bare W(110), reaction Hf(NMe2)4 → C8H23HfN4* + H* (by C-H scission; Hf(NMe2)4 = tetrakis(dimethylamido)hafnium) at a full inhibitor layer of C6H6 (bound by C6H6 → C6H5* + ½ H2; 2.7 per nm²), less one molecule per cell,, 1.48 nm² cell
functional: r2SCAN+rVV10
remark: not checked against measurements
apparent activation energy relative to the separated reactants: -0.69 eV
activation energy from the adsorbed state: 0.63 eV
change in transition-state energy on inhibition, inhibited minus uninhibited, most favourable site on each surface: 2.93 eV
reaction energy with the products still adsorbed, referenced to the separated reactants: -1.97 eV

alpha-quartz SiO2 in P3221, interstitial Au, in the growth that favours it most, with chemical potentials relative to the elements of 0 eV for Au
functional: r2SCAN with HSE06 band edges
remark: a lower state may be missing; the defect may not keep this charge in a larger cell; an unsure finite-size correction; not checked against measurements
formation energy E_f of the defect with charge +3 for a Fermi level at the top of the valence band: 0.01 eV

amorphous InGaZnO_x (In/Ga/Zn molar ratio 2/3/1), O atom (neighbours Ga at 1.84 Å (which has 3 O), Ga at 1.87 Å (5 O), In at 2.10 Å (6 O); 3.12 Å from the defect) at an O vacancy (charge +1; the missing O was bonded to 1 In and 2 Ga; nearest metals Ga at 1.8 Å, Ga at 2.0 Å, In at 2.3 Å, Ga at 3.4 Å and Zn at 3.6 Å)
functional: DFT-r2SCAN
remark: not checked against measurements; a learned potential made the glass; this form is never the stable one in HSE06
isotropic ¹⁷O hyperfine constant a_iso: -47.3 MHz
principal ¹⁷O HFCC (smallest in magnitude): -38.9 MHz
principal ¹⁷O hyperfine coupling constant of intermediate magnitude: -39.3 MHz
largest-magnitude principal component of the oxygen-17 hyperfine interaction: -63.7 MHz

a-Si3N4 slab terminated by NH2 (4.3 nm⁻²) and NH (4.3 nm⁻²), reaction N-H* + Hf(NMe2)4 → N-Hf(NMe2)3* + HNMe2 (Hf(NMe2)4 = tetrakis(dimethylamido)hafnium) at a full inhibitor layer of benzotriazole (bound by benzotriazole + NH2* → C6H4N3* + NH3; 3.4 per nm²), less one molecule per cell,, 1.16 nm² slab cell, gas phase at 10 Pa
functional: transition-state theory on r2SCAN+rVV10
remark: not checked against measurements; its edge-sharing tetrahedra may be unusually reactive; one patch of a glass that a learned potential made; the slab has a lower form; with estimated vibrations
base-10 logarithm of the per-site net rate in s⁻¹ at 150 °C, assuming no competing reactions: -13.1
base-10 logarithm of the per-site net rate in s⁻¹ at 250 °C, assuming no competing reactions: -11.9
base-10 logarithm of the per-site net rate in s⁻¹ at 350 °C, assuming no competing reactions: -11.0

AlP (aluminum phosphide) in F-43m, Zn_Al at the ISF on the (111) plane, in the q = -1 charge state
functional: r2SCAN (VASP)
zinc Bader net charge at the nearest site to the fault plane: 0.6 e
closest zinc–phosphorus contact at the position nearest the plane of the fault: 2.375 Å
off-center displacement of Zn at the site closest to the fault plane: 0.01 Å
QTAIM charge of Zn at a site remote from the fault: 0.6 e
smallest zinc–phosphorus separation well away from the fault: 2.371 Å
distance of the Zn atom from its ideal site in the bulk-like region far from the fault: 0.00 Å

gas-phase reaction CH3CH(CH3)OH → CH3CHCH2 + H2O
functional: RPBE//PBE0-D3(BJ)
remark: not checked against measurements
ΔHr(T = 298 K): 30.7 kJ/mol

CN(ads) on N-precovered Ru(0001) with an N areal density of 5.9 × 10^14 cm⁻², lateral cell area: 1.02 nm²
functional: optB88-vdW//rev-vdW-DF2
remark: the same calculation in rev-vdW-DF2 missed its lab check on clean surfaces
formation energy relative to CH4(g), NH3(g) and H2(g): 2.33 eV
change in adsorption energy relative to the clean surface (positive = weaker binding): 0.66 eV

otherwise clean Si(001)-2×1 with its in-plane lattice constant strained by +1.5%, reaction BH2* → BH* + H* (decomposition of an adsorbed fragment; the group's H moves to a surface Si atom that is three or more bonds from its site, and its B atom bonds to a surface Si atom that is two bonds from its site) at the two atoms of one dimer (Si-BH2 and Si-H), lateral cell area of 2.44 nm²
functional: rev-vdW-DF2//r2SCAN+rVV10
remark: r2SCAN+rVV10 missed its lab check on barriers; a bare dimer is flat rather than buckled in some state; a spin crossing wasn't calculated; on this stretched face a flat dimer may be lower; other bonds change too; the surface rearranged as it relaxed
reaction barrier: 1.92 eV
reverse activation barrier Ea(rev): 2.32 eV

hydroxylated α-Al2O3(0001), with 15.3 bridging OH per nm², surface Al atom (bonded to 6 O; 0.9 Å below the surface's top heavy atom; one of 7 alike)
functional: PBEsol ΔSCF on r2SCAN+rVV10 geometries
remark: its calibration, in a metal, may not carry over
EB(Al 2p3/2) (E_vac = 0, calibrated to one experimental line): 77.24 eV

InGaZnO4 (amorphous, low density, 5.53 g/cm³), O atom (bonded to 1 In, 1 Ga and 1 Zn; 3.98 Å from the defect) at interstitial H (charge +1; as a hydroxyl; nearest metals In at 2.7 Å, In at 2.7 Å, Ga at 2.9 Å, In at 3.6 Å and Ga at 4.0 Å)
functional: LAK on r2SCAN geometries
remark: such values missed their lab check; a learned potential made the glass
nuclear quadrupole coupling constant C_Q of ¹⁷O: 3.45 MHz

HCl adsorbed on hydroxylated monoclinic HfO2(001), with 7.6 bridging OH per nm², coverage 0.95 per nm², intact
functional: r2SCAN+rVV10
remark: at best metastable, as a reacted form is lower in r2SCAN+rVV10
adsorbate net charge from Bader analysis: -0.04 e
shift in the local vacuum level above the surface upon adsorption: 0.28 eV

LaRh2P2 in P4/nmm, r2SCAN structure
functional: DFT-HSE06
resistivity–mean free path product for transport along a, constant-λ approximation: 15.4 ×10⁻¹⁶ Ω m²
ρ₀λ product along c (constant mean free path approximation): 46.1 ×10⁻¹⁶ Ω m²
resistivity scaling figure of merit ρλ (constant-λ approximation, from orientation-averaged σ): 19.8 ×10⁻¹⁶ Ω m²

gas-phase reaction Bi(SMe)3 → Bi(SMe)2 + SMe
functional: a collision-limit estimate on CCSD(T)//PBE0-D3(BJ)
remark: not checked against measurements
log10(k∞,max/s⁻¹) at 200 °C: -4.5
log10(k∞,max/s⁻¹) at 300 °C: -0.4
log10(k∞,max/s⁻¹) at 400 °C: 2.5

layered Ruddlesden-Popper perovskite Sr3Zr2O7, (001) film at +2% biaxial strain, space group Cmc21, the ideal Ruddlesden-Popper cell's axes a ≤ b
functional: DFT (LDA)
remark: not checked against measurements
unit-cell edge length a: 4.149 Å
b lattice parameter: 4.149 Å
cell length c: 20.217 Å
formula-unit volume: 174.02 Å^3
avg. ∠M–X–M (X = anion linking MX₆ octahedra): 157.3 degrees

cyclo[CH(SiCl2)CHCHCHCH]* → Cp* + SiCl2* (* = adsorbed) on Si-terminated tetragonal MoSi2(112)
functional: rev-vdW-DF2
remark: not checked against measurements; the surface itself rearranges
reaction energy at infinite separation of the adsorbed species: 0.63 eV

wurtzite aluminum nitride in P63mc, Ce substitutional on Al
functional: DFT-HSE06
remark: not checked against measurements
maximum stable charge state: 1 e
q_min (lowest stable charge state): 0.00 e

monoclinic gallium oxide, vacancy-Ti pair (Vac_Ga–Ti_Ga), charge 0, spin 1, on the Ga site with 4 O at a mean 1.84 Å and the Ga site with 4 O at a mean 1.84 Å, about C2h symmetry, nucleus: Ga with 4 O at 1.83 to 1.86 Å, 4.28 Å from the atom with the most spin, mean of 2 alike
functional: r2SCAN on HSE06 geometries
nuclear quadrupole coupling constant (NQCC) of gallium-69: 15.0 MHz
atomic spin population (Voronoi partitioning): 0.000 electrons

GaF3(01-12) with a single extra GaF3 formula unit, reaction Ga* + 3 F* + 3 Hhfac(g) → Ga(hfac)3(g) + 3 HF(g) at the added Ga atom (originally bonded to 6 F), A = 2.01 nm² per surface cell
functional: ωB97M-V//r2SCAN+rVV10
remark: r2SCAN+rVV10 missed its lab check on which materials etch
ΔE_overall per atom removed: 1.20 eV

amorphous InGaZnO_x (In/Ga/Zn molar ratio 1/1/4), O atom (neighbours Zn at 1.90 Å (which has 4 O), Zn at 1.91 Å (4 O), Zn at 1.92 Å (4 O); 3.19 Å from the defect) at an O vacancy holding one H (charge +1; as H on metal; the missing O was bonded to 1 Ga and 2 Zn; nearest metals Ga at 1.7 Å, Zn at 1.9 Å, Zn at 2.9 Å, Ga at 3.4 Å and Zn at 3.4 Å)
functional: HSE06 ΔSCF on r2SCAN geometries
remark: not checked against measurements; a learned potential made the glass; without the cell's charged background, about 0.2 eV higher per unit of positive charge
oxygen 1s core-level binding energy minus its mean value in the film without defects: -0.86 eV

the gas-phase dissociative ionization e⁻ + In(hmds) → In + hmds⁺ (rearranged) + 2 e⁻, hmds: bis(trimethylsilyl)amido
functional: ωB97M-V//ωB97X-D3(BJ)
remark: not checked against measurements
thermochemical threshold Eth(0 K): 9.06 eV

bare Cu(111), reaction MoCl5 → MoCl4* + Cl* at a full inhibitor layer of 3-hexyne (bound by hexyne → C6H9* + ½ H2; 2.7 per nm²), less one molecule per cell,, 1.48 nm² cell
functional: r2SCAN+rVV10
remark: an unconfirmed saddle; the inhibitors move aside, over an unknown barrier
Mo–Cl distance of the forming or breaking bond in the activated complex: 3.11 Å
Cl–Cu distance of the forming or breaking bond in the activated complex: 2.52 Å

hydroxylated anatase TiO2(001), with 4.7 terminal OH per nm², reaction O-H* + AlMe3 → O-AlMe2* + CH4 (first ligand exchange), 1.28 nm² cell
functional: RPBE//r2SCAN+rVV10
remark: r2SCAN+rVV10 missed its lab check on barriers
activation barrier relative to the adsorbed state: 0.36 eV
TS energy vs. separated reactants: -0.05 eV

bare (-111) surface of monoclinic ZrO2, reaction SiMe3(NMe2) → SiMe3* + NMe2* (dissociative adsorption), lateral cell area of 1.33 nm²
functional: RPBE//r2SCAN+rVV10
remark: not checked against measurements
adsorption energy before reaction (negative if bound): 0.30 eV
reaction energy ΔE, separated reactants → product: 1.07 eV
reaction energy at the most stable site found, from separated reactants to product: 0.31 eV

amorphous indium gallium oxide with an atomic In:Ga ratio of 1:1, In atom (bonded to 5 O; 2.83 Å from the defect) at interstitial H (charge +1; as a hydroxyl; nearest metals In at 2.6 Å, In at 2.7 Å, Ga at 2.8 Å, In at 2.8 Å and Ga at 2.9 Å)
functional: DFT-r2SCAN
remark: not checked against measurements; a learned potential made the glass; without the cell's charged background, about 0.2 eV higher per unit of positive charge; with the core hole its sign may differ
initial-state contribution to the In 1s binding energy shift from the average over In atoms in the defect-free film: -0.14 eV
In 1s binding energy shift in the initial-state approximation, relative to the same atom without the defect: 0.20 eV